Calculated properties

compound, case, method, remark, "core-level Ge 3d5/2 binding energy (from the vacuum level of the adsorbate-free surface, calibrated to one measured line) [eV]", core-level Ge 3d5/2 binding-energy shift (relative to the substrate's own line) [eV]
bare (100)-oriented germanium surface with asymmetric dimers in a primitive (2×2) pattern, "surface Ge atom (bonded to 3 Ge, and to C of the adsorbate; 0.4 Å below the adsorbate-free surface's top heavy atom) beside intact adsorbed dicobalt hexacarbonyl tert-butylacetylene, 0.78 nm⁻² coverage", PBEsol ΔSCF on r2SCAN+rVV10 geometries, "its lab check passed, but had no case like this; partly dissociated, with a bond stretched by over 18%; a 3p hole stands in for the 3d one", 33.69, -0.13